{"compound": "BiInSe2Te", "space_group": "R3m", "method": "PBE0@PBE", "calculated direct band gap [eV]": 1.808}
{"compound": "Mg2CaSn2S5", "space_group": "I4/mmm", "method": "DFT-PBE", "remark": "doubtful: the gap is so narrow that the bands may be crossed or inverted", "calculated direct band gap [eV]": 0.036}
{"compound": "InGa2P2As", "space_group": "Imm2", "method": "HSE06@PBE", "calculated direct band gap [eV]": 1.500}
{"compound": "TiO2 (titanium dioxide)", "space_group": "P42/mnm", "system": "on the lattice of SnO2", "experiment": "unstrained TiO2 (anatase, I41/amd): smallest direct gap = 3.5 eV", "method": "GLLB-SC", "calculated direct band gap [eV]": 3.257}